Formula; Space group; Case; Theory; Remark; Result
B2AsSb; R3m; +1.6% biaxial strain in the (0001) plane; WC; -; "ΔE vs. the undeformed cell 7.429 meV atom⁻¹; mean in-plane stress σ_∥ (positive = tensile) 4.435 GPa"
AgAlSiS4; I-4, No. 82; +0.5% biaxial strain in the (001) plane; M06-HF; -; theoretical minimum direct energy gap 9.206 eV
WSTe; R3m, No. 160; -; rVV10; -; softest optical mode frequency at q = 0 (negative if unstable) 19.93 1/cm
hafnium titanium germanide HfTiGe4; Amm2, No. 38; -; PBEsol; without LO-TO splitting; highest optical phonon frequency at Γ 261 1/cm
intermetallic ZrTiZn4; F-43m, No. 216; -; r2SCAN; -; cell volume per atom 15.7 Å3/atom
TaNb5S6; P-31m; +2% biaxial strain in the (0001) plane; r2SCAN; -; softest optical mode frequency at q = 0 (negative if unstable) 70.08 1/cm
alpha-Bi2SeO5; -; -0.8% biaxial strain in the (100) plane; rVV10; -; softest optical mode frequency at q = 0 (negative if unstable) 19.42 1/cm
lanthanum silver oxide LaAgO2; P63/mmc, No. 194; -; HISS; -; theoretical band-gap energy 4.68 eV
indium gallium aluminum phosphide In2GaAlP4; Pm, No. 6; -1% uniaxial strain along [010]; HSE06; -; softest optical mode frequency at q = 0 (negative if unstable) 58.21 1/cm
intermetallic V2W; I4/mmm, No. 139; on the lattice of Ta2W; r²SCAN+SOC; -; theoretical band-gap energy 0.00 eV
Ba2HfZrO6; P4/mmm; -; r2SCAN; -; "softest optical mode frequency at q = 0 (negative if unstable) 85.62 1/cm; average lattice thermal conductivity at 300 K 6.827 W/m·K; lattice thermal conductivity κ_⊥ (normal to c) at 300 K 6.668 W/m·K; κ_L,c(300 K) 7.145 W/m·K; isotopically pure lattice thermal conductivity κ_pure at 300 K, averaged over x, y and z 6.867 W/m·K"
SrBi2ZrO6; R-3; on the lattice of CaBi2ZrO6; DD-RSH-CAM; -; theoretical band-gap energy 4.29 eV